TlSiP [No. 160], in the AlSiP lattice by HSE06 -> calculated smallest direct gap 0.891 eV
BeCd<sub>2</sub>Zn<sub>3</sub>Te<sub>6</sub> [No. 156] by PBEsol (remark: doubtful) -> relative permittivity ε<sub>r</sub> (electronic contribution, averaged over directions) 8.829, direction-averaged n(0) 2.971